Task: estimate the r2SCAN ΔSCF on r2SCAN+rVV10 geometries result for a C atom (in C6H19AlN3; bonded to 3 H and N; C-N 1.48 Å; one of 2 alike) of reacted Al(NMe2)3 (turned into C6H19AlN3 (with H from the slab, on Si)) on Si(100)-(2×1), with one H on each dimer atom (coverage 0.85 per nm²) (remark: its lab check passed, but had no case like this; other products may be lower).
Answer: C 1s BE (vs. E_vac of the adsorbate-free surface, one-point calibration to experiment) 290.95 eV

Task: estimate the PBEsol + Landauer transport result for the fcc Rh(001) / 4 atomic planes of rock-salt TiN(001) / fcc Rh(001) junction (stacking sequence from the bottom, 5:4:5 surface-cell match, coherency strain at most 0.3%, relative azimuthal rotation of close-packed rows between neighbours 27° then 27°) (remark: the same calculation in r2SCAN missed its lab check on sharp joins of pure metals; an idealized interface).
Answer: RA product 2.36 fΩ m², mean electron reflection probability 84.8 % and ballistic Landauer conductance per unit area 0.3592 ×10¹⁵ S/m²

Task: estimate the RPBE//rev-vdW-DF2 result for the reaction Pt(PF3)4(g) + SiH3CH3(g) → PtSi(s) + 4 PF3(g) + H2(g) + CH4(g) (remark: this method missed its lab check, putting depositions too far uphill).
Answer: E_elec(products) − E_elec(reactants) -0.12 eV, reaction free energy ΔG(T = 200 °C, pi = 1 bar for each gas) -3.09 eV, reaction free energy ΔG(T = 300 °C, pi = 1 bar for each gas) -3.65 eV and reaction free energy ΔG(T = 400 °C, pi = 1 bar for each gas) -4.21 eV

Q: What does r2SCAN give for wurtzite AlN containing 16.7 at.% lanthanum relative to total cations ((0001) epitaxial film, biaxial strain of +3%, alloy modelled by one Al40La8N48 SQS, spatially uniform P reversal passing through hexagonal BN-like layers) (remark: not checked against measurements)?
A: The ΔEsw (switching barrier) is 300.5 meV per formula unit, the reaction energy of polarization switching, E_final − E_initial, without dopant rearrangement is 8.2 meV per formula unit and the c-axis spontaneous polarization, half the polarization change on switching is 109.7 μC/cm².

Q: What does r2SCAN+rVV10//rev-vdW-DF2 give for WCl5 [C2/m] (remark: open d shells are described poorly without a U; only collinear orders in a small cell were searched)?
A: The total magnetization per formula unit is 0.67 μB and the largest site-resolved magnetic moment is 0.74 μB.

Task: estimate the PBEsol ΔSCF on r2SCAN+rVV10 geometries result for a Hf atom (in BCl2H5HfN3; bonded to 3 N, and to 4 N of the surface) of the adsorbed product of the step Hf-N-H* + BCl3 → Hf-N-BCl2* + HCl (earlier: HfCl4 binds at N-H and loses Cl as HCl, then NH3 replaces the grafted group's Cl with NH2, releasing HCl (three times)) on β-Si3N4 (0001) with surface densities of 6.0 nm⁻² for NH2 and 6.0 nm⁻² for NH (coverage 0.67 × 10¹⁴ cm⁻²) (remark: its lab check passed, but had no case like this; its calibration, in a metal, may not carry over; the product may have lower forms; less sure for a transition metal in a compound).
Answer: Hf 4f7/2 BE (vs. E_vac of the adsorbate-free surface, one-point calibration to experiment) 19.08 eV

Task: estimate the B2GP-PLYP-D3(BJ)//ωB97X-D3(BJ) result for the gas-phase dissociative ionization e⁻ + Ni(iPr-amd) → Ni⁺ + iPr-amd + 2 e⁻ (iPr-amd: N,N'-diisopropylacetamidinato) (remark: not checked against measurements).
Answer: thermodynamic threshold (T = 0 K) 11.09 eV

Task: estimate the ωB97X-D3(BJ) result for gaseous ZnCpMe⁻ (doublet, rearranged, anion of: (cyclopentadienyl)(methyl)zinc) (remark: the ion is at best metastable).
Answer: zero point energy (ZPE) 3.174 eV

Q: What does r2SCAN+rVV10 give for the reaction Si-O + H2O → Si-OH + H-O of one molecule with one Si-O bond in Y2Si2O7 glass (at one 1.57 Å bond picked for a low transition state, with the attacked Si bonded to 4 O, and the leaving O to 1 Si and 1 Y at an angle of 139° to the bond, at the transition state) (remark: a learned potential made the glass; other bonds change too; the highest of 2 saddles; the attacked bond doesn't fully break; a higher saddle may lie on the way)?
A: The net charge on the attacked Si by Bader partitioning is 3.22 e, the net atomic charge of the leaving O from Bader analysis is -1.50 e, the Bader charge on the O atom of the molecule is -1.38 e and the q_Bader(transferred H) is 0.68 e.

Task: estimate the r2SCAN+rVV10 result for a free-standing (110) film of 6 cation layers cut from tetragonal (P42/nmc) ZrO2 (indexed on a 3.6 × 3.6 × 5.2 Å cell, with 4 H2O taken up on each face per 26 Å² cell) (remark: not checked against measurements).
Answer: mean cation–OH bond distance for 2-fold coordinated OH at the surface 2.22 angstrom, average net charge from Bader analysis of surface OH attached to 2 metal centers -0.69 e and average net Bader charge of surface H2O not coordinated to any cation 0.00 e

Task: estimate the PBE0-D3(BJ)//ωB97X-D3(BJ) result for the dissociation of gaseous RuH2(PF3)4 into RuH2(PF3)3 and PF3 (remark: not checked against measurements).
Answer: bond dissociation energy at 0 K 1.96 eV

Task: estimate the optB88-vdW//r2SCAN+rVV10 result for the reaction HfCpCl3 → Hf(C5H5)Cl2* + Cl* (HfCpCl3 = trichloro(cyclopentadienyl)hafnium) at a full inhibitor layer of (dimethylamino)trimethylsilane (bound by SiMe3(NMe2) → SiC5H14N* + ½ H2; 1.9 per nm²) on clean Ru(0001) surface (A = 1.57 nm² per cell) (remark: not checked against measurements; from a constrained structure, not a true saddle; the inhibitors move aside, over an unknown barrier; the top may be a constrained point on the way into the layer).
Answer: transition-state energy relative to the separated reactants -0.28 eV and change in transition-state energy due to the inhibitor (inhibited − uninhibited, most favorable site on each) 2.00 eV